Simulation summary

zinc-blende GaAs (F-43m), Na on Ga's site, charge -2, no free-carrier scattering, 1e20 defects/cm³ by r²SCAN + T-matrix and Boltzmann transport (remark: this method missed its lab check on dopants that give free carriers; the defect's scattering is probably a little low) => lattice thermal conductivity at 300 K (with only the defect's force-constant change) 19.1 W/(m K)
amorphous In-Ga-Zn oxide (In:Ga:Zn = 4:1:1), metal atom (of those within 4 Å) whose 1s level changes most at interstitial H (charge +1) by r²SCAN ΔSCF (remark: not checked against measurements; a learned potential made the glass; without the cell's charged background, about 0.2 eV higher per unit of positive charge; some sites aren't minima in HSE06; some sites include a lasting rearrangement of the glass) => core-level In 3d binding-energy shift (relative to its element's mean in the defect-free film, mean over 13 sites where that is In) 0.14 eV, core-level In 3d binding-energy shift (relative to its element's mean in the defect-free film, lowest of 13 sites where that is In) -0.39 eV, core-level In 3d binding-energy shift (relative to its element's mean in the defect-free film, highest of 13 sites where that is In) 0.53 eV, core-level In 3d binding-energy shift (relative to its element's mean in the defect-free film, mean over the 6 sites where it's bonded to 5 O) 0.13 eV, core-level In 3d binding-energy shift (relative to its element's mean in the defect-free film, mean over the 7 sites where it's bonded to 6 O) 0.14 eV
wurtzite AlN (P63mc), S on N's site, charge +1 by HSE06 (partly with r²SCAN force constants) + T-matrix (remark: not checked against measurements; the defect's scattering is probably a little low; a weak resonance can come from the cell's size) => resonant phonon-scattering frequency 5.2 THz
amorphous gallium-zinc oxide (1:1 Ga:Zn), H atom (of a hydroxyl; nearest O at 0.975 and 1.88 Å; its O has Zn at 1.95 Å (which has 3 O), Zn at 1.98 Å (4 O), Zn at 2.26 Å (5 O)) at an O vacancy holding two H (charge +2; as one H on metal and a hydroxyl; the missing O was bonded to 2 Ga and 1 Zn; nearest metals Ga at 1.7 Å, Ga at 2.1 Å, Zn at 2.2 Å, Zn at 3.3 Å and Zn at 3.5 Å) by r2SCAN (remark: such values missed their lab check, which had only other elements; a learned potential made the glass) => quadrupole coupling C_Q of ²H 0.259 MHz, field-gradient asymmetry η 0.03
isolated slab with 6 metal-atom layers built from bulk antipolar Pbca ZrO2 in the (010) orientation, indexed on a 10.1 × 5.3 × 5.1 Å cell, at -3% biaxial strain, bare by PBEsol in Quantum ESPRESSO on r²SCAN+rVV10 geometries (remark: not checked against measurements) => surface energy (mean of both faces, relative to the equally strained crystal) 1.76 J/m2
Al3Ru2 (No. 139), O at a vacancy trap on the Ru sublattice, O next to 5 Al, including the vacancy's formation, O taken from H2O with release of H2, removed Ru referred to the pure element by RPBE on rescaled r²SCAN geometries (remark: not checked against measurements) => solution energy (without zero-point energy) 1.48 eV, solution energy (with zero-point energy from r2SCAN) 1.26 eV
MoP (No. 187), freestanding NW (wire axis ∥ [2-1-10], D = 1.58 nm), 44 atoms per repeat, as Mo22P22 by r2SCAN (remark: this method missed its lab check on elements' work functions; magnetic here, unlike the bulk, perhaps spuriously) => work function 4.53 eV
perovskite SrTiO3 with 1 La for Sr and 1 Li for Sr in 8 formula units, lowest arrangement found, stress-free, space group Amm2, pseudocubic axes a ≤ b ≤ c by PBEsol (remark: not checked against measurements; omits the quantum motion that keeps real SrTiO3 non-polar; includes local shifts around the defects) => mean polar displacement of Ti along a 0.000 Å, mean polar displacement of Ti along b 0.098 Å, mean polar displacement of Ti along c 0.098 Å